Computed values

AlN in P63mc, ordered alloy with B on 1 of 4 Al sites, wurtzite structure, neutral Al3BN4 cell of symmetry Cm, B fills whole (0001) planes, in tension along [0001], other stresses relaxed / r2SCAN (remark: the cell distorts with no load, and only one orientation of that was followed; B has broken a bond, so the cell is no longer wurtzite) / volume change at 1% tensile strain 0.6 % / volume change at 2.5% tensile strain 1.5 % / volume change at 5% tensile strain 3.2 % / volume change at 7.5% tensile strain 4.9 % / volume change at 10% tensile strain 6.7 % / volume change at 12.5% tensile strain 8.5 %
zirconium(III) nitride in Fm$\bar{3}$m, No. 225, sheared along [1$\bar{1}$0] on (111), cell otherwise free to relax / r2SCAN / relative volume change at 1.4% shear strain 0.0 % / relative volume change at 3.5% shear strain 0.1 % / relative volume change at 7% shear strain 0.3 % / relative volume change at 10.5% shear strain 0.8 % / relative volume change at 14% shear strain 1.4 % / relative volume change at 17.5% shear strain 2.2 %
gallium(III) antimonide in F$\bar{4}$3m, No. 216, under uniaxial tension along [211], all other stress components relaxed / r2SCAN / volume change at 1% tensile strain 0.6 % / volume change at 2.5% tensile strain 1.4 % / volume change at 5% tensile strain 2.9 % / volume change at 7.5% tensile strain 4.4 % / volume change at 10% tensile strain 6.0 % / volume change at 12.5% tensile strain 7.5 %
AlAs in F-43m, in uniaxial strain normal to (100), lateral lattice held / r2SCAN / volume change at 1.2% tensile strain 1.2 % / volume change at 3% tensile strain 3.0 % / volume change at 6% tensile strain 6.0 % / volume change at 9% tensile strain 9.0 % / volume change at 12% tensile strain 12.0 % / volume change at 15% tensile strain 15.0 %
wolfram in Pm$\bar{3}$n, No. 223, A15, tension ∥ [110], all other σ$_{ij}$ = 0 / r2SCAN / volume change at 1% tensile strain 0.3 % / volume change at 2.5% tensile strain 0.9 % / volume change at 5% tensile strain 1.8 % / volume change at 7.5% tensile strain 2.8 % / volume change at 10% tensile strain 3.8 % / volume change at 12.5% tensile strain 4.7 %
platinum monosilicide in Pnma, No. 62, MnP prototype, b < a < c setting, [010] tensile loading, other stresses relaxed to zero / r2SCAN (remark: in r2SCAN the structure is unstable, or nearly so, even before it's strained) / volume change at 15% tensile strain 4.5 % / volume change at 16.2% tensile strain 4.5 % / volume change at 17.5% tensile strain 4.2 %
indium monophosphide in F$\bar{4}$3m, No. 216, ordered alloy with B substituting for 1 of 8 In atoms, electrically neutral F$\bar{4}$3m cell of In$_{7}$BP$_{8}$, tensile test along [111], fully relaxed apart from the imposed strain / r2SCAN (remark: the structure may change to another form before the highest stress) / volume change at 20.3% tensile strain 15.1 % / volume change at 21.4% tensile strain 16.1 % / volume change at 22.8% tensile strain 17.6 % / volume change at 25.3% tensile strain 20.2 %
carbon in P6$_{3}$/mmc, No. 194, graphitic phase, sheared on the (10$\bar{1}$0) plane in the [$\bar{1}$2$\bar{1}$0] direction, remaining stresses zero / r²SCAN+rVV10 (remark: past the first instability in r2SCAN+rVV10) / relative volume change at 35% shear strain 1.5 % / relative volume change at 38.5% shear strain 2.3 %
indium monoarsenide in F$\bar{4}$3m, No. 216, [11$\bar{2}$] shear on (111) at fixed hydrostatic p = 8 GPa, other σ$_{ij}$ relaxed, σ and ε taken with respect to the unsheared state at p / r2SCAN / relative volume change at 1.4% shear strain 0.0 % / relative volume change at 3.5% shear strain 0.0 % / relative volume change at 7% shear strain -0.1 % / relative volume change at 10.5% shear strain -0.4 % / relative volume change at 14% shear strain -0.7 % / relative volume change at 17.5% shear strain -1.0 %
carborundum in F$\bar{4}$3m, No. 216, compressive loading in the [110] direction, uniaxial stress state / r2SCAN (remark: past the first instability in r2SCAN) / ΔV/V$_{0}$ at a compressive strain of 14% -11.1 % / ΔV/V$_{0}$ at a compressive strain of 16% -12.7 % / ΔV/V$_{0}$ at a compressive strain of 18% -14.2 % / ΔV/V$_{0}$ at a compressive strain of 20% -14.9 % / ΔV/V$_{0}$ at a compressive strain of 20.8% -15.0 % / ΔV/V$_{0}$ at a compressive strain of 22% -15.3 %